Computed values

Formula & Symmetry & System & Functional & Calculated direct gap E$_{g}$,dir [eV] \\
\hline
CdZn$_{3}$S$_{2}$Se$_{2}$ & P3m1 & at 4 gigapascals & GGA-PBE & 0.846 \\